Simulation summary

decomposition of surface-bound N₂ to 2 surface-bound nitrogen atoms on the Ru(101̄1) facet
functional: RPBE//rev-vdW-DF2
activation barrier relative to the adsorbed reactant: 0.86 eV
E_TS relative to the gas-phase reactant: 0.78 eV

elementary step MoO₂Cl₂* → MoOCl₂* + O* on B-covered Mo(110) with 23.2 preadsorbed B atoms per nm², 1.12 nm² cell
functional: RPBE//rev-vdW-DF2
activation barrier relative to the adsorbed reactant: 0.36 eV
E_TS relative to the gas-phase reactant: -0.12 eV
ΔΔE_TS (covered − clean, each vs. gas phase): 2.69 eV